Computed values

PBE0-D3(BJ)//ωB97X-D3(BJ) predicts that gaseous AsH(CF3) (name: hydrido(trifluoromethyl)arsenic) (remark: not checked against measurements) has a vertical ionization potential of 9.90 eV, an adiabatic ionization energy (AIE) including structural rearrangement of the cation of 8.87 eV, an E(neutral) − E(anion) with both at the neutral equilibrium geometry of 1.72 eV, an electron affinity (adiabatic) of 1.84 eV and a VDE (anion) of 1.96 eV.
RPBE + transition-state theory with r2SCAN vibrations gives a native Si interstitial in trinickel silicide (space group No. 221) (remark: the same calculation in r2SCAN missed its lab check on diffusion in compounds; its lowest form is Si on Ni's site plus Ni interstitial; uses lower magnetic states in which it wasn't relaxed) a log₁₀ of the defect's own diffusivity (cm²/s, not multiplied by defect concentration) at 300 °C of -6.0.
rev-vdW-DF2//r2SCAN+rVV10 predicts that the reaction [S]* + Ru(tmm)(CO)3 → [S]Ru(tmm)(CO)2* + CO (Ru(tmm)(CO)3 = tricarbonyl(trimethylenemethane)ruthenium) at a full inhibitor layer of butanethiol (bound by BuSH → C4H9* + S* + ½ H2; 2.7 per nm²) on clean W(110) (1.48 nm² periodic slab model) (remark: not checked against measurements) has a reaction energy to the adsorbed products, relative to the separated reactants of 0.16 eV and a ΔE_r for non-interacting reactants going to non-interacting products of 0.88 eV.
r2SCAN+rVV10 gives magnesium and tin co-doped zinc blende AlN, 4.17 at.% Mg and 4.17 at.% Sn on the cation sublattice (fully relaxed, single Al44Mg2Sn2N48 SQS) a CN_eff(Al) of 4.0, a mean bond length of aluminum atoms of 1.893 Å, a CN_eff(Sn) of 4.0, a mean bond length of tin atoms of 2.043 Å, a CN_eff(Mg) of 4.0 and a mean bond length of magnesium atoms of 2.032 Å.
scalar-relativistic CCSD(T) gives a free pair of neutral fluorine and gold atoms (state: lowest found, energy reference: free atoms) (remark: not checked against measurements) a V(r = 1.2 Å) of 24.19 eV, a V(r = 1.3 Å) of 12.65 eV, a V(r = 1.4 Å) of 5.669 eV, a V(r = 1.5 Å) of 1.551 eV, a V(r = 1.6 Å) of -0.804 eV and a V(r = 1.8 Å) of -2.701 eV.
rev-vdW-DF2 predicts that pseudomorphic zinc on rhodium (100) (remark: the same calculation in r2SCAN+rVV10 missed its lab check on wetting) has a film growth energy per atom for ML 1 with unstrained bulk metal as the reference (negative sign = wetting) of -1.07 eV, a per-atom energy of added monolayer 2 with the unstrained bulk metal as zero of 0.03 eV, a per-atom energy of added monolayer 3 with the unstrained bulk metal as zero of 0.03 eV, a Δγ = (E_ML/sub − E_sub − N E_bulk)/A of -2.37 J m⁻², an E_b(1 ML) = (E_slab + N E_atom − E_ML/slab)/N of 2.18 eV and a first-monolayer subsurface energy relative to the surface overlayer, per atom (negative if burial is favoured) of 0.63 eV.
scalar-relativistic PBE0 predicts that a free pair of neutral manganese and cobalt atoms (lowest electronic state found, unrestricted calculation) (remark: unlike r2SCAN's) has a net number of unpaired spins at a separation of 2 Å of 8.
DD-RSH-CAM gives Pd on Y's site in cubic Y2O3 (space group Ia-3) (on the 8a site with 6 O neighbours at a mean 2.28 Å) a shortest Pd–O separation, defect charge +1 of 2.05 Å, an off-center distance of the Pd dopant, charge state +1 of 0.00 Å, a shortest Pd–O separation, defect charge 0 of 2.10 Å, an off-center distance of the Pd dopant, charge state 0 of 0.00 Å, a shortest Pd–O separation, defect charge -1 of 2.33 Å and an off-center distance of the Pd dopant, charge state -1 of 0.00 Å.
r²SCAN gives InP (F-43m) at 6.25% Mg occupancy of the In site (1.2×10²¹ Mg atoms per cm³) (periodic doping, neutral charge state, lattice vectors held at pristine r2SCAN+rVV10 values, SOC off) (remark: not checked against measurements) an impurity scattering potential for holes (rms matrix element times cell volume) at q = 0.76 Å⁻¹ and 0.25 eV from the valence band edge of 23 eV Å³.
LAK on r2SCAN geometries gives an O atom (bonded to 3 In and 1 Zn at 2.03 to 2.31 Å) in amorphous mixed oxide of indium, gallium and zinc in the atomic proportions 4:1:1 (defect-free, melt-quenched sample 2) (remark: such values missed their lab check; a learned potential made the glass) an oxygen-17 quadrupolar coupling C_Q of 2.64 MHz.
RPBE//rev-vdW-DF2 gives CH2NH2(ads) → CHNH2(ads) + H(ads) on Al-terminated γ-TiAl(110) (remark: not checked against measurements) an energy of reaction with all species adsorbed separately of 0.25 eV.
rev-vdW-DF2 gives Ir(CH3C(O)CHC(CH2)O) adsorbed on Si-terminated IrSi(011) (axes b < a < c) (remark: this method missed its lab check) a formation energy (reference phases: Ir(s), CH4(g), H2O(g), H2(g)) of 4.86 eV.
transition-state theory on HSE06-D3(BJ)//r2SCAN+rVV10 predicts that the reaction O-H* + Hf(MeCp)2Me(OMe) → O-Hf(MeCp)2Me* + MeOH (Hf(MeCp)2Me(OMe) = methoxo(methyl)bis(methylcyclopentadienyl)hafnium) at a full inhibitor layer of (dimethylamino)trimethylsilane (bound by SiMe3(NMe2) + H* → SiC3H9* + C2H7N; 2.5 per nm²) on OH-terminated amorphous HfO2 (6.7 OH nm⁻²) (1.19 nm² slab cell, gas phase at 10 Pa) (remark: not checked against measurements; a surface atom is drawn up, over an unknown barrier; an unconfirmed saddle; one patch of a glass that a learned potential made; with estimated vibrations) has an Arrhenius activation energy for reaction from the adsorbed state (250 °C) of 2.37 eV, a lg(k/s⁻¹) for the reaction starting from the adsorbed state, 250 °C of -12.0, a log10 k_r (reverse reaction, k_r in s⁻¹) at 250 °C of 9.9 and a log10 of the reactive sticking probability at 250 °C of -22.8.
BEEF-vdW on rev-vdW-DF2 geometries predicts that an ordered monolayer of the thiol C6H6S (R-SH → RS* + ½ H2, R = phenyl) on clean Cu(100) (3.94 × 10¹⁴ molecules/cm², 2 per cell) (remark: not checked against measurements) has a work function of the bare surface of 4.75 eV.
PBEsol ΔSCF on HSE06 geometries gives an O atom (bonded to 2 Al at 1.71 to 1.73 Å with an angle of 140°; 1.5 Å into the amorphous Al2O3 from the interface at the N face (000-1) of Al0.25Ga0.75N) in a stack of Al2O3/Al0.25Ga0.75N(0001) stack (remark: atoms' shifts narrowly missed their lab check; one small model of the interface; the glass has partly ordered) an O 1s BE shift (reference: mean peak position inside the amorphous Al2O3 film) of -1.27 eV, a ΔE_B(O 1s, initial state) relative to the amorphous Al2O3 interior mean of -1.03 eV and an O 1s final-state shift vs. the mean BE inside the a-Al2O3 layer of -0.24 eV.
r2SCAN+rVV10//rev-vdW-DF2 gives the reaction Ir(EtCp)(cod)* → Ir(cyclo[CCH2CH2CHCHCH2CH2CH])(EtCp)* + H* on Ir(111) precovered with 5.6 NH per nm² (1.61 nm² cell, cod: 1,5-cyclooctadiene) (remark: the same calculation in rev-vdW-DF2 missed its lab check on clean surfaces' barriers; the layer has a lower arrangement that the search missed; the layer rearranges into a higher form than its reference, and a lower one may exist; the search may have missed a lower arrangement of the layer; it binds differently on the clean surface) a transition-state energy relative to that on the clean surface, both referenced to the gas phase of 1.02 eV.